Simulation summary

- gaseous PtMe2(PMe3)⁺, doublet, cation of: dimethyl(trimethylphosphine)platinum: ωB97X-D3(BJ) highest Hirshfeld spin population on one methyl ligand 0.27, Hirshfeld α − β electron population of the P(CH₃)₃ ligand 0.21